PBE0-D3(BJ)//ωB97X-D3(BJ) run on gaseous GaFCl2, name: dichlorofluorogallium finished: vertical ionization energy = 11.96 eV
optB88-vdW//rev-vdW-DF2 run on the reaction N2H4* → NH2NH* + H* on Ru(0001) precovered with 1.9 acac per nm², 1.59 nm² cell, acac: acetylacetonate (remark: the same calculation in rev-vdW-DF2 missed its lab check on clean surfaces' barriers; the barrier may be far too high, as the path may not begin at the reactant's lowest pose; any barrier to entering the layer is left out) finished: ETS relative to the gas-phase reactant = -0.79 eV
PBE0-D3(BJ)//ωB97X-D3(BJ) run on dissociative attachment of a free electron to NbOF2 (gas phase, products NbOF⁻ and F) (remark: not checked against measurements; a ground state's spin is unsure) finished: Eth (thermochemical, 0 K) = 4.78 eV
optB88-vdW//rev-vdW-DF2 run on scission of surface-bound O2 to 2 surface-bound O atoms on the Ni/Si termination of NiSi(111) (remark: not checked against measurements) finished: ΔE of reaction with adsorbates at infinite separation = -4.30 eV